Calculated properties

| crystal | space group | functional | calculated band gap [eV] |
|---|---|---|---|
| PdZn$_{24}$Ca$_{7}$O$_{32}$ | P1 | B3LYP | 2.29 |
| NiGeB$_{2}$O$_{6}$ | R-3 | r2SCAN+U+rVV10 | 4.46 |